1. K2NaSc3Se6 in Cm: RS-DDH calculated electronic band gap 2.6 eV
2. Zr3Ti3Ge2As in P-62m, under biaxial strain of -1% in the (0001) plane: PBEsol average volume per atom 17 Å³ per atom
3. NaLi4NBr2 in R-3m: PBE0-1/3 (remark: without LO-TO splitting) highest optical phonon frequency at Γ 702 cm^-1
4. KAlTe2 in C2/c: HSE06 calculated electronic band gap 3.0 eV